First-principles data

* TaRh5 (P-62m): DFT (LDA) density of states N(E) averaged over approximately EF ± 0.2 eV 1.230 states/eV per atom
* AuFeO2 (R-3m): DFT-HSE06 V/N 12.5 Å3/atom
* Ti3RuAl2N2 (P3m1): PET-MAD-S 1.6 (machine-learned potential) V/N 13.0 Å3/atom
* AlGaTe5 (I-4): DFT-r2SCAN a-axis lattice constant 8.173 angstrom, unit-cell parameter c 6.917 angstrom, ρ 5.281 g cm⁻³, average nearest-neighbor distance 2.706 angstrom